SCAN gives a (11$\bar{2}$0) slab of hexagonal magnesium oxide (MgO) [P6$_3$mc, no. 186] (film thickness 4.9 Å) a valence band maximum below the vacuum level of 5.58 eV. In experiments on MgO (Fm-3m), the ionisation energy is 6.7 eV (MIES).

HSE06 hybrid DFT gives a (0 0 1) slab of orthorhombic lanthanum cobaltite (LaCoO$_3$) [Pnma, no. 62] (film thickness 5.4 Å) a valence band maximum below the vacuum level of 6.44 eV.